Sc4O4IBr3 (Cm) was studied in r2SCAN+D3(BJ) (remark: doubtful: the cell and its end members may not have kept one structure), where its enthalpy of mixing ΔH_mix from the C2/m end members ScOI and ScOBr equals 8.895 meV/atom.